low-cristobalite SiO₂(101) (single-silanol coverage: 4.9 nm⁻²), band of the Si-O stretch of OH bonded to Si (2 modes per cell) at the reacting site before the step O-Ru(EtCp)* + N2H4 → O-Ru(NHNH2)* + EtCpH (earlier: Ru(EtCp)(dmpd) binds at O-H and loses dmpd as Hdmpd; dmpd = 2,4-dimethylpentadienyl), 1.6 nm² surface cell by PBEsol (remark: another conformer than in r2SCAN+rVV10) => ⟨d⟩ of the stretching bonds 1.640 angstrom
Ru(0001)-(2×2)-O (hcp hollow, 1/4 ML), band of the antisymmetric Ru-O stretch of O bonded to four Ru (the lower in wavenumber of 2 such; one mode per cell) at the reacting site after the step RuCp2 → Ru(C5H5)* + C5H5*, 1.0 nm² surface cell by PBEsol (remark: the product may have lower forms) => ⟨d⟩ of the stretching bonds 2.046 angstrom
β-Si3N4(0001) with 6.0 NH2 and 6.0 NH per nm², band of the antisymmetric Hf-N stretch of NH2 bonded to Hf (mixed with the rock of NH2 bonded to Hf; one mode per cell) at the reacting site after the step N-Hf(NH2)(NEtMe)2* + NH3 → N-Hf(NH2)2(NEtMe)* + HNEtMe (earlier: Hf(NEtMe)4 binds at N-H and loses NEtMe as HNEtMe, then NH3 replaces the grafted group's NEtMe with NH2, releasing HNEtMe), 1.5 nm² cell by PBEsol (remark: the product may have lower forms) => ⟨d⟩ of the stretching bonds 2.087 angstrom
otherwise H-terminated Si(110), band of the Si-H stretch of SiH bonded to three Si (3 modes per cell) beside the reacting site before the step SiHCl3(g) → SiCl3* + H* (at two bonded surface atoms (bare Si and bare Si)), 1.3 nm² surface cell by rev-vdW-DF2 => ⟨d⟩ of the stretching bonds 1.509 angstrom